First-principles data

amorphous InGaZnO4, H atom (neighbours Zn at 1.66 Å (which has 3 O), In at 1.95 Å (4 O); nearest O at 2.75 and 2.78 Å) at an O vacancy holding two H (charge 0; as two H on metals; the missing O was bonded to 3 In and 1 Zn; nearest metals In at 2.1 Å, In at 2.3 Å, Zn at 2.3 Å, In at 2.4 Å and Zn at 2.9 Å) | DFT (r2SCAN) (remark: such values missed their lab check, which had only other elements; a learned potential made the glass; includes a lasting rearrangement of the glass) | quadrupole coupling C_Q of ²H: 0.048 MHz | field-gradient asymmetry η: 0.65